Computed values

According to r²SCAN, an In atom (bonded to 5 O; 3.67 Å from the defect) at interstitial H (charge -1; as H on metal; nearest metals Zn at 1.7 Å, In at 1.8 Å, Zn at 2.9 Å, Ga at 3.2 Å and In at 3.4 Å) in a-InGaZnO4 cooled at a rate of 270 × 10¹² K/s (remark: such values missed their lab check, which had only other elements; a learned potential made the glass; usually not the lowest form at this charge; includes a lasting rearrangement of the glass) has a QCC C_Q for In-115 of 277 MHz and an electric-field-gradient (EFG) asymmetry η of 0.82. According to HSE06 on r2SCAN geometries, an In atom (bonded to 5 O; to 6 O without the defect; 2.19 Å from the defect) at an O vacancy (charge +2; the missing O was bonded to 2 In and 2 Zn; nearest metals Zn at 1.9 Å, In at 2.2 Å, In at 2.3 Å, Zn at 2.5 Å and In at 3.6 Å) in In-Ga-Zn oxide (amorphous, 3:1:2 metal atomic ratio) (remark: such values missed their lab check, which had only other elements; a learned potential made the glass; the sign means little, as η is near 1) has a QCC C_Q for In-115 of -332 MHz. At the LAK on r2SCAN geometries level, an In atom (bonded to 6 O; 3.72 Å from the defect) at interstitial H (charge +1; as a hydroxyl; nearest metals In at 2.6 Å, In at 2.6 Å, Ga at 2.8 Å, In at 2.8 Å and In at 3.2 Å) in amorphous In-Ga mixed oxide with a molar In-to-Ga ratio of 3:1 (remark: such values missed their lab check, which had only other elements; a learned potential made the glass; includes a lasting rearrangement of the glass; the sign means little, as η is near 1) shows a QCC C_Q for In-115 of 110 MHz. According to HSE06 on r2SCAN geometries, an In atom (bonded to 6 O at 2.15 to 2.26 Å) in amorphous In-Zn mixed oxide with a molar In-to-Zn ratio of 1:1 (quenched, defect-free, sample ID 1) (remark: such values missed their lab check, which had only other elements; a learned potential made the glass) has a QCC C_Q for In-115 of -167 MHz.